Simulation summary

4H-SiC [P6₃mc, no. 186], substitutional vanadium on the Si site adjacent to the H interstitial, 4H polytype, charge -1, spin 1/2, on the hexagonal site of Si, about Cs symmetry, nucleus: V with 1 H at 1.66 Å and 4 C at 1.97 to 2.07 Å, part of the defect and with the most spin | DD-PBE0 on HSE06 geometries (remark: transition-metal guests' couplings missed their lab check; a mean over unlike nuclei or directions; the orbital term is left out, and may be large) | isotropic ⁵¹V hyperfine coupling a -68.5 MHz | axial ⁵¹V hyperfine coupling b (A∥ = a + 2b) -88.8 MHz
monoclinic ZrO₂, substitutional vanadium on the Zr site, charge -2, spin 3/2, about C1 symmetry, nucleus: V with 6 O at 2.05 to 2.30 Å, part of the defect and with the most spin | DD-PBE0 on HSE06 geometries (remark: transition-metal guests' couplings missed their lab check; the orbital term is left out, and may be large) | isotropic ⁵¹V hyperfine coupling a -142 MHz | axial ⁵¹V hyperfine coupling b (A∥ = a + 2b) 5.21 MHz
wurtzite AlN [P63mc], vanadium (V, which isn't a vacancy) on Al's site, charge +1, spin 1/2, about Cs symmetry, nucleus: V with 4 N at 1.87 to 1.91 Å, part of the defect and with the most spin | r2SCAN on HSE06 geometries (remark: transition-metal guests' couplings missed their lab check; sensitive to the k-mesh; the orbital term is left out, and may be large) | isotropic ⁵¹V hyperfine coupling a -48.6 MHz | axial ⁵¹V hyperfine coupling b (A∥ = a + 2b) -92.4 MHz
Ge, vanadium interstitial, at the measured lattice, charge +1, spin 2, about Td symmetry, nucleus: V with 10 Ge at 2.57 to 2.87 Å, part of the defect and with the most spin | DD-PBE0 on HSE06 geometries (remark: transition-metal guests' couplings missed their lab check; a mean over unlike nuclei or directions; the orbital term is left out, and may be large) | isotropic ⁵¹V hyperfine coupling a -56.0 MHz | axial ⁵¹V hyperfine coupling b (A∥ = a + 2b) 0.00 MHz